| compound | symmetry | system | method | remark | calculated band-gap energy [eV] |
|---|---|---|---|---|---|
| In₄GaP₃Sb₂ | R3m, #160 | at p = 2 GPa | PBEsol | - | 0.00 |
| indium gallium aluminum nitride (InGaAl₂N₄) | R3̄m, #166 | - | DD-RSH-CAM | - | 3.91 |
| AgAlSiTe₄ | I4̄, #82 | - | PBEsol | - | 0.91 |
| SeO₂ (selenium dioxide) | C2/c, #15 | - | optB88-vdW | doubtful: it relaxed to a cell whose proportions differ from the given one's by over 8% | 2.26 |
| indium aluminum antimonide (In₃AlSb₄) | Pm, #6 | - | GW (G₀W₀@HSE06) | - | 0.85 |
| cesium lithium tantalum sulfide (CsLi₂TaS₄) | I4̄2m, #121 | - | HSE06 | - | 3.43 |
| La-Y-Au-Hg compound La₅YAu₄Hg₂ | I4mm, #107 | - | HSEsol | - | 0.00 |
| Cs₅NaH₄F₂ | Cmmm, #65 | - | HISS | - | 4.02 |